DFT results

We ran DD-PBE0 on HSE06 geometries on Zr on La's site next to a vacancy of O in hexagonal La2O3 (P-3m1) (charge 0, spin 1/2, on the O site with 4 La at a mean 2.39 Å, about Cs symmetry, nucleus: La with 7 O at 2.36 to 2.69 Å, 3.99 Å from the atom with the most spin, mean of 2 alike) (remark: hardly checked against measurements for such a metal; this charge is never the stable one; the orbital term is left out, and may be large; the isotropic part lacks core polarization) and found that its isotropic ¹³⁹La hyperfine coupling a is 8.76 MHz and its axial ¹³⁹La hyperfine coupling b (A∥ = a + 2b) is 0.45 MHz.